Si-H cleavage, SiH2(GeH3)-H cluster for SiGe, HF2⁻ with NH4⁺, aqueous, 3 further explicit waters, etchant at 1 mol/L, its parts already together, associative path
functional: LC-ωPBE-D3(BJ)/SMD//B3LYP-D4
remark: this method missed its lab check
free energy of the pre-reaction complex with respect to the isolated reactants at 25 °C: 26.4 kJ/mol
Gibbs free energy of the first transition state (Si-F bond formation and 2 H transfers) relative to the separated reactants at 25 °C: 75.0 kJ/mol
ΔG of the adduct intermediate with respect to the separate reactants at 25 °C: 67.3 kJ/mol
ΔG(TS2, Si–H cleavage + H transfer) vs. separated reactants at 25 °C: 79.6 kJ/mol
G(product complex) − G(separated reactants) at 25 °C: -48.2 kJ/mol

aqueous SiH2(GeH3)-GeH3 + OH⁻ reaction (Si–Ge cleavage, SiGe cluster model), 1 further explicit water, etchant at 1 mol/L, associative path
functional: r2SCAN-D4/SMD//B3LYP-D4
remark: this method missed its lab check; with so few waters the separated reactants lie too high, so the etchant seems too reactive
free energy of the pre-reaction complex with respect to the isolated reactants at 25 °C: 24.7 kJ/mol
activation free energy from the separated reactants to the first transition state (Si–O bond formation) at 25 °C: 37.9 kJ/mol
ΔG for forming the first intermediate, an adduct, from the separate reactants at 25 °C: -6.8 kJ/mol
relative free energy of TS2 at 25 °C (Si-Ge cleavage, separated reactants taken as zero): 12.0 kJ/mol
Gibbs free energy of the second intermediate (bond cleaved, new group on the central atom) relative to the separated reactants at 25 °C: -16.6 kJ/mol
ΔG(TS3, H transfer) vs. separated reactants at 25 °C: -14.2 kJ/mol

aqueous cleavage of the Si-H bond of Si(OSiH3)2(SiH3)-H (a cluster model of silicon's native oxide) by HF with H3O⁺, 3 further explicit waters, etchant at 1 mol/L, its parts already together, associative path
functional: ωB97M-V/C-PCM//B3LYP-D4
remark: this method missed its lab check
free energy of the pre-reaction complex with respect to the isolated reactants at 25 °C: 43.7 kJ/mol
Gibbs free energy of the first transition state (Si-F bond formation and 2 H transfers) relative to the separated reactants at 25 °C: 79.8 kJ/mol
ΔG of the adduct intermediate with respect to the separate reactants at 25 °C: 77.7 kJ/mol
ΔG(TS2, Si–H cleavage + H transfer) vs. separated reactants at 25 °C: 95.7 kJ/mol
G(product complex) − G(separated reactants) at 25 °C: -83.3 kJ/mol

aqueous cleavage of the Si-O bond of Si-OH at a bridgehead of the cage Si(OSiH2O)3SiH (a cluster model of SiO2) by OH⁻, 3 further explicit waters, etchant at 1 mol/L, associative path
functional: LC-ωPBE-D3(BJ)/SMD//B3LYP-D4
remark: this method missed its lab check
free energy of the pre-reaction complex with respect to the isolated reactants at 25 °C: -11.6 kJ/mol
G_rel of the Si–O bond-forming, H-transfer transition state TS1 (25 °C, zero at separated reactants): 53.2 kJ/mol
ΔG of the adduct intermediate with respect to the separate reactants at 25 °C: 7.5 kJ/mol
relative free energy of TS2 at 25 °C (Si-O cleavage, separated reactants taken as zero): 58.1 kJ/mol
G(product complex) − G(separated reactants) at 25 °C: -12.3 kJ/mol